Simulation summary

With r2SCAN+rVV10, we obtain for Lu-Nb co-doped Pbcn Hf0.5Zr0.5O2 (12.5 cat.% Lu, 12.5 cat.% Nb) (stress-free, one quasi-random Hf12Zr12Lu4Nb4O64 cell) an effective coordination number of Nb of 5.5, a mean bond length of Nb of 1.976 Å, an effective coordination number of O of 2.8 and a mean bond length of O of 2.077 Å. Calculations on monoclinic P21/c Hf0.5Zr0.5O2 co-doped with Ca (6.25%) and Nb (12.5%) on the cation sublattice (stress-free, one quasi-random Hf13Zr13Nb4Ca2O64 cell) with r2SCAN+rVV10 yield an effective coordination number of Nb of 6.2, a mean bond length of Nb of 2.029 Å, an effective coordination number of Hf of 6.7, a mean bond length of Hf of 2.126 Å, an effective coordination number of Zr of 6.7 and a mean bond length of Zr of 2.138 Å. Calculations on P42/nmc tetragonal Hf0.5Zr0.5O2:(Nb,N), Nb on 12.5% of cation sites, N on 6.25% of anion sites (stress-free, one quasi-random Hf14Zr14Nb4O60N4 cell) with r2SCAN+rVV10 yield an effective coordination number of Nb of 4.6, a mean bond length of Nb of 1.960 Å, an effective coordination number of Hf of 6.4, a mean bond length of Hf of 2.132 Å, an effective coordination number of Zr of 6.6 and a mean bond length of Zr of 2.151 Å.